Computed values

An O atom (neighbours Ga at 1.90 Å (which has 4 O), In at 2.13 Å (5 O), In at 2.23 Å (6 O), In at 2.43 Å (6 O)) in low-density non-crystalline InGaZnO₄ (mass density 4.75 g/cm³) (defect-free, quenched sample 8, rearranged to a lower form, 1 eV broadening, energy scale calibrated to ZnO's measured peak) was studied in r2SCAN with a full core hole (remark: not checked against measurements; a learned potential made the glass), where its oxygen K-edge photoabsorption cross section at peak 1 of 4 equals 1.05 Mb, its peak absorption cross section at the oxygen K edge (2nd peak out of 4) equals 1.03 Mb, its σ_abs at the 3rd of 4 O K-edge peaks equals 0.56 Mb and its O K-edge absorption cross section at the 4th of 4 peaks equals 0.48 Mb. A Zn atom (bonded to 5 O; 3.91 Å from the defect) at an O vacancy holding one H (charge -1; as H on metal; the missing O was bonded to 2 Ga and 2 Zn; nearest metals Ga at 1.7 Å, Zn at 2.1 Å, Ga at 2.3 Å, Zn at 2.4 Å and Zn at 2.8 Å) in amorphous Ga-Zn mixed oxide with a molar Ga-to-Zn ratio of 1:1 was studied in HSE06 on r2SCAN geometries (remark: such values missed their lab check; a learned potential made the glass; it may ionize in a larger cell; metals trap two of the electrons), where its ⁶⁷Zn C_Q equals 13.1 MHz. Within ωB97X-D3(BJ), the gas-phase adduct of Ti(CH₃O)₃Br with CH₃OH preceding protonolysis to Ti(CH₃O)₄ and HBr (singlet) is found to have an entropy relative to the separated reactants at 298 K and 1 bar of -165.5 J/(mol K) and a Hirshfeld fragment charge (first reactant) of -0.20 e. a C dangling bond (backed by three Si) with added O near the interface of SiO2 on the polar faces of 4H-SiC (1.0 Å into the 4H-SiC from interface 2, the C face, (000-1), of 4H-SiC against SiO2) was studied in HISS (remark: one site in one model; the site was built around H, so may be tight; a lower structure may be missing; not checked against measurements), where its oxygen binding energy (positive when bound, relative to the free atom) for a charge-conserving reaction at q = +1 equals 4.33 eV, its oxygen binding energy (positive when bound, relative to the free atom) for a charge-conserving reaction at q = 0 equals 3.46 eV, its oxygen binding energy referenced to the isolated atom (εF = E_VBM of 4H-SiC, positive if favorable) equals 4.17 eV and its O binding energy relative to the gas-phase atom (positive when bound, EF midway between the VBM and CBM of 4H-SiC) equals 3.46 eV. Within DD-PBE0 on r2SCAN geometries, an additional molybdenum atom in the amorphous Y₂Si₂O₇ matrix (Fermi level at mid-gap) (remark: not checked against measurements; a learned potential made the glass) is found to have a q of the most stable charge state of 3 e. Within PBEsol on rescaled r2SCAN geometries, a free-standing 1.52 nm diameter [111] nanowire of Ir in Fm-3m (85 atoms per repeat, 300 K, current along the wire) (remark: not checked against measurements) is found to have a ballistic conductance at -0.2 eV relative to the Fermi level of 13.6 G₀, a ballistic conductance at -0.1 eV relative to the Fermi level of 12.7 G₀, a ballistic conductance at +0.1 eV relative to the Fermi level of 13.0 G₀ and a ballistic conductance at +0.2 eV relative to the Fermi level of 14.4 G₀. Br bound to the Ru vacancy in tetragonal Al3 Ru2 in I4/mmm (Br next to 4 Ru and 5 Al, one Al atom moved from its own site to a site of Ru, including the vacancy's formation, Br taken from Br2 gas, removed Ru referred to the pure element) was studied in RPBE on rescaled r2SCAN geometries (remark: not checked against measurements), where its heat of solution without zero-point correction equals 4.45 eV and its solution energy with zero-point vibrational energy (ZPVE) evaluated at the r2SCAN level equals 4.48 eV. The removal of one surface atom as CF2(g) on diamond(111), with one H on each top C atom, after replacing 9.1 H per nm² by F (0.88 nm² cell) was studied in RPBE//r2SCAN+rVV10 (remark: not checked against measurements; an upper bound), where its energy of removal at the most favourable site found, using surface ligands where any are needed equals 7.18 eV. The reaction O(surface) + Br2(g) → 2 Br(surface) + 1/2 O2(g) on restructured clean m-ZrO₂(001) after substituting 2 Br for each of 2.8 O atoms per nm² (1.07 nm² cell) was studied in rev-vdW-DF2//r2SCAN+rVV10 (remark: not checked against measurements; a rebuilt layer, which a real surface needn't reach), where its mean reaction energy between zero coverage and this coverage equals -0.13 eV. a freestanding Hf₀.₅Zr₀.₅O₂ membrane with (011) faces and 8 cation layers, derived from the polar oIII polymorph (Pca2_1) (polar axis c, Hf and Zr in alternate planes, with 2 × (F⁻ added on the positive face and O replaced by F on the negative face) per 37 Å² cell) was studied in HSE06 on r2SCAN+rVV10 geometries (remark: this method missed its lab check; it may have no barrier to the lower form; only metastable; the k-mesh can miss a band edge), where its ionisation energy from the bulk band edge (polarisation's positive face) equals 6.85 eV and its ionisation energy from the bulk band edge (polarisation's negative face) equals 6.59 eV. The lead impurity atom on the (111) facet of cubic Cu in Fm3̄m (unreconstructed, with the B step (close-packed, with a triangular microfacet), on the vicinal (332) surface with terraces 11.7 Å wide, one Pb per 7.6 Å of step, with Pb as an adatom on the terrace, in an fcc hollow) was studied in PBEsol (remark: not checked against measurements; on a coarse k-mesh), where its relative energy ΔE with respect to the preferred terrace adatom site equals 0.02 eV. Within HSE06, substitutional Nb on the Dy site in cubic Dy2 O3 in Ia3̄ (on the 8a site with 6 O neighbours at a mean 2.28 Å) is found to have an E_ZPL (hole capture, initial charge +1) of 3.60 eV, a structural relaxation energy after a defect of charge +1 captures a hole of 1.08 eV, an average phonon energy for hole capture in charge state +1 of 70 meV, a lower bound on the Huang–Rhys factor S for hole capture in charge state +1 of 15.3, a classical barrier ΔEb for non-radiative hole capture in the +1 charge state of 1.48 eV and a PL peak position for radiative hole capture by the +1 charge state of 2.53 eV. Within r2SCAN, Au diffusion by exchange with a vacancy in cubic Al1 Mo3 in Pm3̄n (on Mo's site, paired with a vacancy of Mo) is found to have a gold Bader net charge in the minimum-energy state of -1.45 e, a μ(Au) in the lowest-energy state of 0 Bohr magnetons, a ground-state relaxation volume of -2.7 Å^3, a closest Au-Al contact in the lowest-energy structure of 2.61 Å and a closest Au-Mo contact in the lowest-energy structure of 2.78 Å. A hydroxyl's O at interstitial H (charge +1) in amorphous In-Ga oxide (In:Ga = 2:1) was studied in LAK with a full core hole on r2SCAN geometries (remark: such values missed their lab check; a learned potential made the glass; some sites include a lasting rearrangement of the glass), where its mean O K-edge absorption onset over the 11 sites bonded to 3 In (cross-section threshold 0.25 Mb, 1 eV broadening, calibrated to the measured ZnO peak) equals 533.43 eV, its mean E_onset at the O K edge (3 sites bonded to 1 In + 1 Ga, threshold 0.25 Mb, broadening 1 eV, calibrated to expt. ZnO peak) equals 533.53 eV, its mean E_onset at the O K edge (7 sites bonded to 1 In + 2 Ga, threshold 0.25 Mb, broadening 1 eV, calibrated to expt. ZnO peak) equals 534.03 eV, its spectral center of mass of the oxygen K-edge XAS within 528–548 eV, after 1 eV broadening and alignment to the measured ZnO peak, mean over 33 sites equals 539.44 eV, its O K-edge absorption centroid (528–548 eV, 1 eV broadening, calibrated to the measured ZnO peak, minimum over 33 sites) equals 538.78 eV and its highest O K-edge XAS centroid among 33 sites (528–548 eV window, 1 eV broadening, aligned to the experimental peak of ZnO) equals 540.21 eV. the gas-phase addition WO2Cl2 + HBr → WO(OH)BrCl2 was studied in ωB97X-D3(BJ), where its activation entropy ΔS‡ at 298 K and 1 bar for the singlet pathway from isolated reactants equals -146.4 J/(mol K) and its zero-point energy of the singlet transition state relative to the separated reactants equals -0.3 kJ/mol. Within harmonic transition-state theory on rev-vdW-DF2, SiH₂I₂(ad) → SiH₂I(ad) + I(ad) on Ni/Si-terminated NiSi(111) precovered with CO at 8.6 × 10¹⁴ cm⁻² (1.16 nm² cell) (remark: this method missed its lab check on clean surfaces' barriers; the surface itself rearranges; it may split as it lands; the layer rearranges into a higher form than its reference, and a lower one may exist) is found to have a log10(k1/s⁻¹), forward step, T = 200 °C of -8.7, a log10(k1/s⁻¹), forward step, T = 300 °C of -5.0 and a log10(k1/s⁻¹), forward step, T = 400 °C of -2.4. Within HSE06, H_i in a-In-Mg-O (In:Mg = 5:1) (18 sampled sites that can trap electrons, Fermi level at the conduction band minimum) (remark: a learned potential made the glass; not checked against measurements) is found to have a fraction of sites with stable charge state +1 of 100 %. Within HSE06 ΔSCF on r2SCAN+rVV10 geometries, an N atom (in C9H17N2O3Ti; bonded to 2 C and Ti; one of 2 alike) of the adsorbed product of the step O-Ti(C5H5)(NMe2)2* + O3 → O-Ti(NMe2)2(C5H5O3)* (earlier: TiCp(NMe2)3 binds at O-H and loses NMe2 as HNMe2) on silanol-terminated SiO₂ (α-cristobalite, (101) face) with 4.9 single ≡Si–OH sites per nm² (coverage 0.61 per nm²) (remark: not checked against measurements; the product may have lower forms) is found to have a core-level N 1s binding-energy shift (relative to N bonded to 2 C and Ti in gaseous TiCp(NMe2)3) of 1.02 eV. Within r2SCAN, a Ga atom (with a share of the trapped electrons; neighbours O at 1.90, 1.90 and 1.96 Å; nearest metal Ga at 2.64 Å; 1.52 Å from the defect) at an O vacancy (charge 0; the missing O was bonded to 3 Ga; nearest metals Ga at 1.5 Å, Ga at 1.8 Å, Ga at 2.4 Å, Zn at 3.2 Å and Ga at 3.5 Å) in amorphous Ga-Zn mixed oxide with a molar Ga-to-Zn ratio of 5:1 (remark: a learned potential made the glass) is found to have a sphere-projected s population difference for the same atom (defective minus defect-free) of 0.10. Within r2SCAN+rVV10, the etch step (*Si)2CH2 + H(g) → (*Si)CH3 + *Si• (H• breaking the C-Si back bond, from the C side; once the site has reacted with 1 H2) on 4H-SiC(000-1), with one H on each top C atom (0.98 nm² cell) (remark: on the hexagonally stacked one of this polytype's two terraces) is found to have a C-H distance at the transition state (a bond that the reaction forms) of 1.64 Å, a scissile C–Si bond length in the transition structure of 2.13 Å and a transition-state imaginary frequency ν‡ (lower limit) of 869 cm-1. antipolar orthorhombic (Pbca) ZrO₂ co-doped with 6.25 cat.% La and 6.25 cat.% Nb (clamped to the polar phase's (001) plane at -2% biaxial strain, in its own lowest orientation, one quasi-random Zr28La2Nb2O64 cell) was studied in r2SCAN+rVV10, where its effective number of nearest neighbors of La equals 6.9, its average bond length lav of La equals 2.380 Å, its effective number of nearest neighbors of Zr equals 6.7, its average bond length lav of Zr equals 2.151 Å, its effective number of nearest neighbors of Nb equals 6.6 and its average bond length lav of Nb equals 2.053 Å. bcc Mo Σ3 (111)[11̄0] symmetric tilt grain boundary containing As solute (one solute atom per 0.69 nm²) was studied in PBEsol (remark: only its sign in r2SCAN was checked against measurements), where its change in ideal work of separation per segregant atom, Rice-Wang thermodynamic model, segregant remaining at its as-fractured site (negative if embrittling) equals -0.32 eV. the reaction Al(CH3)F* → Al(CH3)* + F* on Al/Ru-terminated RuAl(110) was studied in optB88-vdW//rev-vdW-DF2 (remark: this method puts whole depositions too far uphill), where its ΔE of reaction with adsorbates at infinite separation equals 0.44 eV. Within r2SCAN+rVV10, the reaction In(CH3COO)* + 2 F* → In vacancy + InF2(CH3COO)(g) at a top In atom (originally bonded to 3 O and 3 F) on fluorinated In₂O₃(111) surface of the bixbyite phase at a F coverage of 3.4 nm⁻² (1.78 nm² cell) (remark: not checked against measurements; a state may be metastable) is found to have an energy to desorb the etch product of 6.13 eV. An O atom (bonded to H and C, and to Zn of the surface; donating an H bond to O) of intact adsorbed iPrOH on ZnO(0001) (wurtzite, hydroxylated, 5.6 bridging OH/nm²) (coverage 0.92 per nm²) was studied in r2SCAN ΔSCF on r2SCAN+rVV10 geometries (remark: not checked against measurements; the slab has an unscreened polarization field; at best metastable, as a reacted form is lower; a bond of the surface opens), where its O 1s BE shift vs. O bound to H and C in IPA vapor equals -3.19 eV, its initial-state part of the O 1s shift (relative to O bonded to H and C in gaseous iPrOH) equals -0.99 eV and its final-state (screening) part of the O 1s shift (relative to O bonded to H and C in gaseous iPrOH) equals -2.20 eV. The reaction Si-O + HBr → Si-Br + H-O of one molecule with one Si-O bond in amorphous Si4O5N2 (at one 1.62 Å bond picked for a low transition state, with the attacked Si bonded to 2 O and 2 N, and the leaving O to 2 Si at an angle of 132° to the bond, with the molecule beside it, before it reacts) was studied in r2SCAN+rVV10 (remark: a learned potential made the glass), where its r(Si_attacked–O_leaving) equals 1.63 Å, its d(Si–Br) between the attacked atom and the Br from the molecule equals 3.54 Å, its distance between the attacking molecule's bromine and the transferring hydrogen equals 1.44 Å and its O···H distance (leaving atom to transferred atom) equals 3.05 Å. Si at the coincidence interface of Mo(110) with β-Si3N4(0001) (one solute atom per 1.05 nm², matched at 15:2 surface cells, rotated by 19.5°, Si3N4 strained by 3.6% and 1.5%) was studied in r2SCAN (remark: not checked against measurements; an idealized interface, with no sites tried inside the Si3N4; the fracture surfaces are metastable; the parted face has a broken bond, near which the guest sits; includes a transfer of charge that parted faces wouldn't have), where its fracture-surface segregation energy of a solute from a substitutional site in bulk Mo to the Si₃N₄ fracture surface, negative if bound equals -1.11 eV. Within r2SCAN, C in an interstitial position in cubic N1 Ti1 in Fm3̄m (C takes a site of N and pushes that atom out, under 1 bar each of CH4 and H2, if no compound forms) (remark: not checked against measurements) is found to have a common logarithm of the equilibrium C-to-host atom ratio in solid solution at 100 °C of -83.1, a common logarithm of the equilibrium C-to-host atom ratio in solid solution at 400 °C of -43.5 and a common logarithm of the equilibrium C-to-host atom ratio in solid solution at 800 °C of -24.8. Sb on Si's site next to Te on Si's site in diamond cubic Si in Fd-3m (in its lowest form at each charge) was studied in DD-r2SCAN, where its ΔV_rel (q = +1, EF = EV) equals 24.1 Å^3, its relaxation volume for q = +1, EF at the CBM equals 21.3 Å^3, its dE_f/dε_∥ ((001) biaxial strain, tension positive, charge state +1, EF = E_VBM) equals -188 meV/%, its strain derivative of the defect formation energy for uniaxial stress along [110] (tensile strain positive), charge state +1, EF at the VBM, minimum over defect orientations equals -110 meV/% and its max. dE_f/dε over orientations (uniaxial stress ∥ [110], tensile ε > 0, q = +1, EF = E_VBM) equals -66 meV/%. a PtSSe (S-Pt-Se from the bottom) on SnS₂ bilayer with the SnS₂ layer on AbC and the PtSSe layer on BcA sites (sites lettered from the bottom, anions in capitals, strained to a common lattice) was studied in HSE06-D3(BJ) on r2SCAN+rVV10 geometries (remark: not checked against measurements), where its Δφ (electrostatic potential in vacuum, above minus below) equals 721.5 mV. Within HSE06, substitutional Au on the Ga site in Ga1 P1 (charge -1, spin 1/2, about Cs symmetry, nucleus: P with 3 Ga at 2.33 to 2.35 Å and 1 Au at 2.42 Å, with the most spin) (remark: the isotropic part lacks core polarization) is found to have a ³¹P A-tensor principal component of least magnitude of 175 MHz, a median-magnitude eigenvalue of A(³¹P) of 176 MHz and a ³¹P HFC Azz (principal value of largest magnitude) of 485 MHz. Within r2SCAN, Pd at the Mo(110)/bcc Ta(110) coincidence interface (one solute atom per 0.63 nm², matched at 9:8 surface cells, rotated by 19.5°, Ta strained by 1.1% and 1.1%) (remark: not checked against measurements; an idealized interface, with no sites tried inside the Ta; an atom of the conductor has entered the other material) is found to have a surface segregation energy of the solute at the Ta fracture surface relative to a substitutional site in bulk Mo (negative = favorable) of -3.11 eV.